With HSE06 hybrid DFT, we obtain for an O vacancy near an interface of the HfO2/SiO2/Si(001) stack (0.1 Å into the amorphous HfO2 from interface 3, the second interface of SiO2 with HfO2, at a site bonded to 2 Hf + 1 Si) (remark: one site in one model) a net spin magnetic moment in charge state 0 of 0.00 μB and a minimum cross-vacancy Si-Hf distance, q = 0 of 3.01 Å. Calculations on a V_O complex with 2 N replacing 2 neighboring O, near the a-SiO2/a-InGaZnO4 interface (0.7 Å into the amorphous InGaZnO4 from interface 2) with HSE06 hybrid DFT (remark: one site in one model; its depth differs with its charge) yield a net spin magnetic moment in charge state -1 of 1 μB and a Hirshfeld spin moment of the In atom carrying the most spin, charge state -1 of 0.44 μB. Calculations on a Ga vacancy near the interface of Al2O3 on In0.5Ga0.5As(001) with As surface termination (5.4 Å into the In0.5Ga0.5As from interface 1, the upper As-terminated (001) face of In0.5Ga0.5As against Al2O3, at a site bonded to 4 As) with HSE06 hybrid DFT (remark: one site in one model) yield a net spin magnetic moment in charge state -2 of 1 μB, a shortest distance between As atoms on opposite sides of the vacancy, charge state -2 of 3.46 Å and a Hirshfeld spin moment of the As atom carrying the most spin, charge state -2 of 0.51 μB. With HSE06 hybrid DFT, we obtain for an O vacancy near the interface of SiO2 on Si0.75Ge0.25(001) at the in-plane lattice constant of Si (4.2 Å into the amorphous SiO2 from interface 1, at a site bonded to 2 Si) (remark: one site in one model) a net spin magnetic moment in charge state 0 of 0.00 μB and a shortest distance between Si atoms on opposite sides of the vacancy, charge state 0 of 2.42 Å. Calculations on Ga vacancy near the pseudomorphic Al0.25Ga0.75N/GaN(0001) interface (1.0 Å into the GaN from interface 1, the Ga face, (0001), of GaN against Al0.25Ga0.75N, at a site bonded to 4 N) with HSE06 hybrid DFT (remark: one site in one model; a broken-symmetry spin state) yield a net spin magnetic moment in charge state +1 of 0.00 μB, a shortest distance between N atoms on opposite sides of the vacancy, charge state +1 of 3.57 Å and a Hirshfeld spin moment of the N atom carrying the most spin, charge state +1 of 0.76 μB. With HSE06 hybrid DFT, we obtain for a Si dangling bond (two C, one N back bonds) with the Si exchanged for P, near the nitrided SiO2–4H-SiC(11-20) interface (0.7 Å into the 4H-SiC from interface 1) (remark: one site in one model) a net spin magnetic moment in charge state -1 of 1 μB, a nearest-neighbor distance of the P atom, to C, charge state -1 of 1.887 Å, an IAO partial charge on P (charge state -1) of 0.36 e and a Hirshfeld spin moment of the P atom carrying the most spin, charge state -1 of 0.45 μB. With HSE06 hybrid DFT, we obtain for an N vacancy with added O near the interface of Si3N4 on the polar faces of Al0.25Ga0.75N (3.9 Å into the Al0.25Ga0.75N from interface 1, the metal face, (0001), of Al0.25Ga0.75N against Si3N4) (remark: one site in one model) a net spin magnetic moment in charge state 0 of 1 μB, a nearest-neighbor distance of the O atom, to Ga, charge state 0 of 1.886 Å, an IAO partial charge on O (charge state 0) of -0.73 e and a Hirshfeld spin moment of the Ga atom carrying the most spin, charge state 0 of 0.31 μB. With rev-vdW-DF2 on r²SCAN+rVV10 geometries, we obtain for a single NO molecule on a suspended graphene membrane with one hydrogen-passivated pore (six atoms of one ring removed, 6 edge sites, one H per site) (at the transition state for passing through) a total magnetic moment of 1 μB. Calculations on F interstitial near the amorphous Al2O3/amorphous InGaZn4O7 interface (5.3 Å into the amorphous Al2O3 from interface 1, bonded to 2 Al at charge +1, bonded to 1 Al at charge -1) with HSE06 hybrid DFT (remark: one site in one model; its depth differs with its charge) yield a net spin magnetic moment in charge state -1 of 0.00 μB, a nearest-neighbor distance of the F atom, to Al, charge state -1 of 1.685 Å and an IAO partial charge on F (charge state -1) of -0.56 e. Calculations on a C dangling bond (backed by three C) near the interface of SiO2 on diamond(111) (0.9 Å into the diamond from interface 1) with HSE06 hybrid DFT (remark: one site in one model) yield a net spin magnetic moment in charge state -1 of 0.00 μB, a shortest bond length of the C atom, to C, charge state -1 of 1.497 Å and an IAO partial charge on C (charge state -1) of -0.45 e. With HSE06 hybrid DFT, we obtain for a regular Si-Si bond with added OH near the interface of SiO2 on Si(001) (model 2) (1.9 Å into the Si from interface 1) (remark: one site in one model) a net spin magnetic moment in charge state +1 of 0.00 μB. Calculations on V_Ga near the interface of SiO2 with the (1-100) face of GaN (3.4 Å into the GaN from interface 2, at a site bonded to 4 N) with HSE06 hybrid DFT (remark: one site in one model; the defect moves or rebonds away from this site) yield a net spin magnetic moment in charge state +2 of 1 μB, a shortest distance between N atoms on opposite sides of the vacancy, charge state +2 of 1.35 Å and a Hirshfeld spin moment of the N atom carrying the most spin, charge state +2 of 0.38 μB. With HSE06 hybrid DFT, we obtain for interstitial H near the pseudomorphic Al0.5Ga0.5N/GaN(0001) interface (5.1 Å into the GaN from interface 2, the N face, (000-1), of GaN against Al0.5Ga0.5N, bonded to 1 N at charge +1, bonded to 3 Ga at charge -1) (remark: one site in one model; its depth differs with its charge) a net spin magnetic moment in charge state +1 of 0.00 μB, a nearest-neighbor distance of the H atom, to N, charge state +1 of 1.005 Å and an IAO partial charge on H (charge state +1) of 0.24 e. With HSE06 hybrid DFT, we obtain for a Si dangling bond (backed by two Si and one Ge) with added F near the interface of HfO2/SiO2 on Si0.5Ge0.5(001) strained to Si (0.6 Å into the Si0.5Ge0.5 from interface 4, the lower (001) face of Si0.5Ge0.5 against SiO2) (remark: one site in one model) a net spin magnetic moment in charge state 0 of 0.00 μB, a nearest-neighbor distance of the F atom, to Si, charge state 0 of 1.612 Å and an IAO partial charge on F (charge state 0) of -0.53 e. Calculations on an O vacancy with added 2 H near the interface of amorphous HfO2 on amorphous SiO2 (5.5 Å into the amorphous HfO2 from interface 1) with HSE06 hybrid DFT (remark: one site in one model; the passivant doesn't stay bonded at the defect) yield a net spin magnetic moment in charge state +3 of 1 μB and a Hirshfeld spin moment of the Hf atom carrying the most spin, charge state +3 of 0.35 μB. Calculations on an In dangling bond (backed by two As and two O) with added H near the interface of Al2O3 on In-terminated InAs(001) (1.0 Å into the InAs from interface 1, the upper cation-terminated (001) face of InAs against Al2O3) with HSE06 hybrid DFT (remark: one site in one model) yield a net spin magnetic moment in charge state 0 of 0.00 μB. With HSE06 hybrid DFT, we obtain for N on O's site near the interface of amorphous Al2O3 on amorphous InGaZnO4 (5.2 Å into the amorphous Al2O3 from interface 2, at a site bonded to 3 Al) (remark: one site in one model) a net spin magnetic moment in charge state -1 of 0.00 μB, a nearest-neighbor distance of the N atom, to Al, charge state -1 of 1.795 Å and an IAO partial charge on N (charge state -1) of -1.15 e. Calculations on an O vacancy with added N near the interface of amorphous SiO2 on β-Ga2O3(-201) (1.0 Å into the β-Ga2O3 from interface 1) with HSE06 hybrid DFT (remark: one site in one model; the passivant doesn't stay bonded at the defect; its depth differs with its charge) yield a net spin magnetic moment in charge state +5 of 0.00 μB, a nearest-neighbor distance of the N atom, to O, charge state +5 of 1.092 Å and an IAO partial charge on N (charge state +5) of 0.42 e. With HSE06+D3(BJ), we obtain for W_Hf near the amorphous HfO2/WSe2 monolayer heterointerface (2.7 Å into the amorphous HfO2 from interface 1, at a site bonded to 7 O) (remark: one site in one model) a net spin magnetic moment in charge state 0 of 2 μB, a nearest-neighbor distance of the W atom, to O, charge state 0 of 1.925 Å, an IAO partial charge on W (charge state 0) of 1.61 e and a Hirshfeld spin moment of the W atom carrying the most spin, charge state 0 of 1.53 μB. Calculations on a complex of one oxygen vacancy and 2 hydrogen atoms near the interface of SiO2 on the polar surfaces of Al0.25Ga0.75N (1.0 Å into the amorphous SiO2 from interface 1, the metal face, (0001), of Al0.25Ga0.75N against SiO2) with HSE06 hybrid DFT (remark: one site in one model) yield a net spin magnetic moment in charge state +2 of 0.00 μB. With r²SCAN+rVV10, we obtain for atomic bromine (one atom) on free-standing perfect graphene (at the transition state for passing through) (remark: bonds of the sheet break open) a total magnetic moment of 1 μB. With HSE06 hybrid DFT, we obtain for a Si dangling bond (backed by three O) with added H near the interface of SiO2 on Si0.5Ge0.5(001) strained to Si (3.2 Å into the amorphous SiO2 from interface 2) (remark: one site in one model) a net spin magnetic moment in charge state 0 of 0.00 μB. With HSE06 hybrid DFT, we obtain for an N vacancy with added F near the interface of Si3N4 on Si(001) (2.1 Å into the amorphous Si3N4 from interface 1) (remark: one site in one model; the defect moves or rebonds away from this site) a net spin magnetic moment in charge state 0 of 0.00 μB, a nearest-neighbor distance of the F atom, to Si, charge state 0 of 1.603 Å and an IAO partial charge on F (charge state 0) of -0.53 e. Calculations on missing O atom with H added, near the boundary of amorphous Al2O3 on amorphous SiO2 (0.5 Å into the amorphous Al2O3 from interface 2) with HSE06 hybrid DFT (remark: one site in one model; the passivant doesn't stay bonded at the defect; its depth differs with its charge) yield a net spin magnetic moment in charge state +3 of 0.00 μB, a nearest-neighbor distance of the H atom, to O, charge state +3 of 0.984 Å and an IAO partial charge on H (charge state +3) of 0.43 e.